[PBE+D3(BJ)] Hf3SSe5 [P3m1, trigonal], substitutional arsenic impurity at the selenium site (site 4 of 5), x_As = 20%: length of lattice vector a = 3.643 angstrom, lattice constant c = 18.02 angstrom, avg. dopant–NN distance (3 neighbors) = 2.726 angstrom, relative variation of the volume per atom = -3.049 %